Calculated properties

## orthorhombic MgScPt(001) surface in Pnma, #62, film thickness 4.1 Å
HISS results
calculated band gap: 0.00 eV

## hexagonal CmCl3(0001) surface in P63/m, #176, film thickness 8.2 Å
DFT (PBEsol) results
ionization potential: 6.70 eV

## monoclinic NbTeSeI2 in C2/m, #12, two-dimensional crystal, number of layers: 1
MACE-MPA-0+D3(BJ) (machine-learned potential) results
cleavage energy: 0.43 J/m2

## Ga2AlAsSe3 in Cm, Ge substituting for Al, 1 in 6
HSE06 hybrid DFT results
calculated widest gap near the Fermi level: 0.822 eV
calculated gap between filled and empty levels: 0.000 eV

## Ba2GeO2Te2 in P21/m
DFT-LDA results
remark: doubtful: it includes the strain energy of another functional's geometry
formation energy: -1.90 eV/atom

## monoclinic La3Pd8Cu in Cm, #8, neutral lanthanum vacancy (next to 1 Cu, 3 La and 12 Pd), relative to the pure elements, supercell of 36 atoms
r2SCAN-L results
remark: doubtful: it includes the strain energy of another functional's geometry
formation energy: 2.19 eV

## rhombohedral YRhZnCd3 in R3m, #160
DFT (PBEsol) results
bulk modulus: 103 GPa

## V3Mn2Al2 in R-3m, neutral Al vacancy, 28-atom cell, from the pure elements
r2SCAN+rVV10 results
remark: doubtful: the cells may be in different spin or electronic states, so their differences needn't come from the stated change
formation energy: 3.03 eV

## tetragonal Nb2MnSi2 in P4/mbm, #127, silicon-site aluminum, substitution level 1/12
r2SCAN meta-GGA results
remark: not the ground state
lattice constant a: 6.518 Å
lattice constant c: 3.560 Å
mean distance from the doped site to its 9 nearest neighbours: 2.617 Å
change in volume per atom: 0.712 %

## Fe4Co3 in I4/mmm, (100) surface, 5.6 Å film
r2SCAN meta-GGA results
magnetic moment: 2.52 μB/atom

## Ba3SiO5 in I4/mcm, Nb substituting for Si, 1 in 4
r2SCAN meta-GGA results
remark: doubtful
largest spin moment on one atom: 0.200 μB

## monoclinic Y2Pt6P in C2/m, #12, phosphorus-site sulfur, 16.7% S doping
HSE06 hybrid DFT results
density of states within about 0.4 eV of the Fermi level: 0.300 states/eV per atom

## tetragonal TiGeO4 in I41/a, #88
rSCAN results
calculated band gap: 3.13 eV

## monoclinic GaAlB2P4 in Cm, #8
r2SCAN+D3(BJ)-ATM results
hole mass (harmonic mean over directions): 0.292 m_e

## triclinic CuWO4(100) surface in P-1, #2, film thickness 9.3 Å
r2SCAN meta-GGA results
remark: not the ground state
surface energy: 3.00 J/m2

## CdZnSi2As4 in I-4
vdW-DF3-opt2 results
hole mass (harmonic mean over directions): 0.116 m_e

## Ti2Rh in I4/mmm, V substituting for Ti, 1 in 18
SevenNet-l3i5 (machine-learned potential) results
substitution energy: 0.54 eV

## orthorhombic InCrS3 in Cmc21, #36, two-dimensional crystal, 2-layer slab
LDA+U results
magnetic moment: 0.60 μB/atom

## trigonal In2Al2As3Sb in P3m1, #156, antimony-site bismuth, substitution level 1/4
r2SCAN+rVV10 results
calculated widest gap near the Fermi level: 0.461 eV
calculated gap between filled and empty levels: 0.461 eV

## Fr4RbBr5 in Immm, (100) surface, 5.1 Å film
HSEsol results
calculated smallest direct gap: 4.860 eV

## Li2TeI6, Se substituting for Te in a sheet, 1 in 7
HSE06 hybrid DFT results
calculated widest gap near the Fermi level: 2.577 eV
calculated gap between filled and empty levels: 2.577 eV

## tetragonal Ni2AuIn2 in P4/mbm, #127, indium-site zinc, substitution level 1/12
DFT (PBEsol) results
substitution energy: 0.30 eV

## trigonal Sc6Sn2O(0001) surface in P-3m1, #164, film thickness 20.4 Å
HSE06 hybrid DFT results
density of states within about 0.2 eV of the Fermi level: 0.778 states/eV per atom

## hexagonal AuZn5 in P-62m, #189
vdW-DF-C09 results
remark: doubtful: it includes the strain energy of another functional's geometry
formation energy: -0.13 eV/atom